Compound  System  Functional  Remark  Result
hydroxylated α-cristobalite SiO2(101) with 4.9 single silanols per nm²  reaction O-AlEt2* + H2O → O-AlEt(OH)* + C2H6 (co-reactant's ligand exchange; following O-H* + AlEt3 → O-AlEt2* + C2H6; the grafted Al is bonded to one O and one OH of the surface), 1.63 nm² slab cell  transition-state theory on r²SCAN+rVV10  this method missed its lab check on barriers  common logarithm of the barrier-crossing frequency per free site, in s⁻¹, from the gas at 1 Torr and 300 °C 4.8; common logarithm of the barrier-crossing frequency per free site, in s⁻¹, from the gas at 1 Torr and 400 °C 4.3; log10 k_ads→TS (k in s⁻¹) at 100 °C 4.8; log10 k_ads→TS (k in s⁻¹) at 200 °C 6.3; log10 k_ads→TS (k in s⁻¹) at 300 °C 7.3; log10 k_ads→TS (k in s⁻¹) at 400 °C 8.0
Si(100)-2×1 slab with the dangling bond of every dimer atom saturated by one H  reaction Si-H* + Si2H6 → Si-SiH3* + SiH4 (ligand exchange on a hydrogen-ended surface), periodic cell with a 1.18 nm² cross section  transition-state theory on r²SCAN+rVV10  not checked against measurements  common logarithm of the reaction rate in s⁻¹ per open site under 1 Torr of reactant gas at 100 °C -23.0; common logarithm of the reaction rate in s⁻¹ per open site under 1 Torr of reactant gas at 200 °C -17.7; common logarithm of the reaction rate in s⁻¹ per open site under 1 Torr of reactant gas at 300 °C -14.2; common logarithm of the reaction rate in s⁻¹ per open site under 1 Torr of reactant gas at 400 °C -11.8; log10 surface reaction rate constant (s⁻¹, from the adsorbed state, 100 °C) -16.3; log10 surface reaction rate constant (s⁻¹, from the adsorbed state, 200 °C) -10.2